First-principles data

crystal & system & method & remark & solute segregation energy to the energetically preferred site from a substitutional site in bulk TiSi2 (negative if bound) [eV] \\
\hline
Ta replacing Ti at the coherent interface between C54-TiSi2(001) and O-terminated α-quartz SiO2(0001) & one solute in every 0.59 nm², 1:1 surface cells coincident, 0.1° twist, SiO2 lattice strained by -2.9% and -3.4%, axes ordered from a (shortest) to c (longest) & RPBE & not checked against measurements; an idealized interface, with no sites tried inside the SiO2 & 0.13 \\